YScAuAg(110) surface (P4mm) (9.7 Å thin film) was studied in r²SCAN, where its density of electronic states g(E) within roughly 0.2 eV on either side of the Fermi level equals 0.842 states/eV per atom.

Within r2SCAN+rVV10, Cd₂HgTe₃(110) surface (Cmc2₁) (13.8 Å thin film) is found to have a conduction band minimum below the vacuum level of 4.05 eV.

Within HSE, the (101) surface of Ir3Ge (I4/mcm) (6.6 Å film) is found to have a calculated E_gap of 0.00 eV.

Sc₇TaPt₂Pd₄Zn₂ (R3m) (dopants on mutually distant sites) was studied in r²SCAN, where its unit-cell parameter a equals 9.271 angstrom, its c-axis lattice parameter equals 23.06 angstrom and its d_min(Ta–Ta) equals 5.634 angstrom.

V substituting for Sc (next to 4 As and 2 S) in Sc4As3S (Cmmm) (1 in 16) was studied in GGA-PBEsol, where its density of electronic states g(E) within roughly 0.4 eV on either side of the Fermi level equals 0.286 states/eV per atom, its spin polarisation near the Fermi level equals 7.71 %, its net spin magnetisation per cell equals 1.935 μB and its maximum spin magnetic moment on a single atom equals 1.954 μB.

Within PET-OMat-S (machine-learned potential), BaIr₈P₄(110) surface (I4/m) (14.6 Å thin film) is found to have a surface energy per unit area of 1.67 J/m².

Li₂HgBr₄ (I4̄) was studied in r2SCAN+SOC, where its E_form equals -1.32 eV per atom.

V₈Sn(101) surface (I4/mmm) (11.5 Å thin film) was studied in r²SCAN, where its density of electronic states g(E) within roughly 0.2 eV on either side of the Fermi level equals 1.044 states/eV per atom.

Within GGA-PBEsol, a (001) film of Cr2Rh5 (about 10 Å thick ({11-23} on the underlying hexagonal axes)) is found to have a unit-cell parameter a of 4.596 angstrom, a b of 11.62 angstrom, a mean distance to the closest neighbouring atom of 2.487 angstrom and a thickness between the outermost atoms of 9.296 angstrom.

Cu4Cd2Si2Te3S5 (Pm) was studied in r²SCAN, where its E_form equals -0.44 eV per atom.

A neutral Ga vacancy (6-fold site) in MgZnGa₄O₈ (R3m) (simulation box of 56 atoms) was studied in DFT-LDA (remark: doubtful), where its calculated occupied-unoccupied gap equals 0.000 eV.

A neutral Ti vacancy (next to 3 C and 3 N) in Ti8C4N3O (R-3m) (32-atom cell, from the pure elements) was studied in DFT-LDA (remark: doubtful: it includes the strain energy of another functional's geometry), where its defect formation enthalpy ΔHf equals 6.88 eV.

A sheet of NbS2 (P-6m2) (2 layers) was studied in HSE06+D3(BJ), where its density of electronic states g(E) within roughly 0.2 eV on either side of the Fermi level equals 0.750 states/eV per atom.

Within DFT-LDA, a (010) film of BaMgF4 (about 7 Å thick, with H for the outermost F) is found to have an ionization potential of 5.56 eV.

Sn4Cd3HgSe8 (R3m) was studied in r2SCAN+D3(BJ), where its V/N equals 30.1 Å^3/atom.

Within HSE, a neutral K interstitial in K2NaRhH6 (P-3m1) (30-atom cell, from the pure elements) (remark: doubtful: it includes the strain energy of another functional's geometry) is found to have a defect formation enthalpy ΔHf of 1.78 eV.